Calculations on the (10-10) surface of NaIrS2 (space group P-3m1) (slab thickness = 6.3 Å) with r²SCAN yield an electron affinity (EA) of 4.74 eV.

With r²SCAN, we obtain for the (0 0 1) surface of NaMoF6 (space group Fm-3m) (slab thickness = 12.6 Å) a net magnetization of 0.12 Bohr magnetons per atom.

Calculations on a neutral zinc vacancy (site 1 of 3) in CaZn3F8 (space group Cm) (cell size N_atoms = 36) with r²SCAN yield a mean radial displacement of the defect's first coordination shell (positive outward) of 0.169 Å and a greatest distance moved by any host atom of 0.375 Å.

With r²SCAN, we obtain for a neutral titanium-on-copper antisite defect in Ti2Ir2NiCuGa2 (space group P-4m2) (cell size N_atoms = 32) a density of electronic states g(E) within roughly 0.4 eV on either side of the Fermi level of 0.696 states/eV per atom.

With mBEEF, we obtain for Mg2Ge2Sb3As (space group C2) (remark: doubtful: it includes the strain energy of another functional's geometry) an energy of mixing ΔE_mix (reference states: MgGeAs2 and MgGeSb2, both in space group I-42d) of 12.18 meV per atom.

Calculations on NaBTiO4 (space group I-4) with r²SCAN+D3(BJ)-ATM (remark: doubtful) yield a hole effective mass mh* harmonically averaged over directions of 3.707 m0.

Calculations on a neutral yttrium-on-lanthanum antisite defect in La2YPt4Ga3 (space group C222) (pure-element reservoirs, 30-atom supercell) with PET-OMAD-S (machine-learned potential) (remark: doubtful) yield a ΔEf of 0.14 eV.

Calculations on Cd2HgS3 (space group Cmc21) with Stillinger-Weber (force field) yield a Hill-averaged shear modulus GH of 35.21 GPa, a Young's modulus (Voigt–Reuss–Hill average) of 89.13 GPa, a Hill-averaged Poisson ratio of 0.266, a vL (polycrystal) of 4.366 km s⁻¹, a shear sound speed (polycrystalline) of 2.466 km s⁻¹ and an elastic Debye temperature θD of 279.5 K.

Calculations on a neutral rhodium-on-silver antisite defect in Ba8RhPtAg2 (space group P2/m) (pure-element reservoirs, 24-atom supercell) with PBEsol yield a ΔEf of 0.06 eV.

With HSE12s, we obtain for Au substituting for Ru in hcp Ru (space group P63/mmc) (1 in 36) a density of electronic states g(E) within roughly 0.4 eV on either side of the Fermi level of 0.608 states/eV per atom.

Calculations on a neutral carbon interstitial defect in Zr2FePd9 (space group P4/mmm) (cell size N_atoms = 24) with r²SCAN+rVV10 (remark: doubtful: the average over energy may be far from the value at the Fermi level itself, and can even change the other way) yield a density of electronic states g(E) within roughly 0.4 eV on either side of the Fermi level of 0.325 states/eV per atom.

With r²SCAN, we obtain for a neutral copper-on-gold antisite defect (next to 10 Au and 2 Cu) in Au8Cu (space group I4/mmm) (27-atom cell, Cu-rich growth conditions) a ΔEf of -0.02 eV.

With HSE03, we obtain for the (1 1 0) surface of Y3Cu2Zn4 (space group C2/m) (slab thickness = 7.9 Å) (remark: doubtful: it includes the strain energy of another functional's geometry) a surface formation energy of 1.19 J/m².

Calculations on the (0 0 1) surface of RhPt2 (space group I4_1/amd) (slab thickness = 11.6 Å) with HISS yield an electron work function of 5.69 eV.

Calculations on an arsenic-for-gold substitution in β-Ti3Au (1 of 8 replaced) with r²SCAN yield a density of electronic states g(E) within roughly 0.4 eV on either side of the Fermi level of 0.951 states/eV per atom.

With SOGGA, we obtain for AlInSb2 (space group Amm2) (remark: doubtful: the cells may differ in a second way, such as a distortion that only some of them made, so their differences needn't come from the stated change) a density of electronic states g(E) within roughly 0.4 eV on either side of the Fermi level of 0.395 states/eV per atom.

With PBEsol, we obtain for the (0 1 0) surface of KZrSe2F (space group P2_1/m) (slab thickness = 7.7 Å) an electron affinity (EA) of 3.41 eV.

Calculations on Rb8K4As3P (space group Imm2) with PBEsol yield a density of electronic states g(E) within roughly 0.4 eV on either side of the Fermi level of 0.773 states/eV per atom and an energy of mixing ΔE_mix (reference states: Rb2KAs and Rb2KP, both in space group P63/mmc) of 0.647 meV per atom.

Calculations on the (11-20) surface of ScHfN (space group P3m1) (slab thickness = 4.8 Å) with PBEsol yield an electron work function of 3.12 eV.

Calculations on the (1 1 0) surface of SrMg2Y (space group P4/mmm) (slab thickness = 11.1 Å) with r²SCAN yield an electron work function of 3.25 eV.

Calculations on P substituting for O (next to 2 Cd and 2 Sn) in MgCd2Sn3O6 (space group P1) (1 in 12) with TPSSh yield a calculated widest DOS gap near the Fermi level EF of 0.864 eV, a calculated E_gap (HOMO-LUMO) of 0.800 eV, a total spin moment ms of the cell of 1 Bohr magnetons and a highest spin moment of any atom of 0.207 Bohr magnetons.

Calculations on SnPtS2Te2 (space group Imm2) with r²SCAN yield a density of electronic states g(E) within roughly 0.4 eV on either side of the Fermi level of 0.177 states/eV per atom.

Calculations on TaMoRh3Co3 (space group P-6m2) with r²SCAN+rVV10 yield a density of electronic states g(E) within roughly 0.4 eV on either side of the Fermi level of 0.668 states/eV per atom, a spin polarization around the Fermi energy of -24.92 % and a highest spin moment of any atom of 1.322 Bohr magnetons.

With HLE17, we obtain for Hf2Rh2Au (space group P4/mbm) (remark: doubtful) a density of electronic states g(E) within roughly 0.2 eV on either side of the Fermi level of 0.835 states/eV per atom.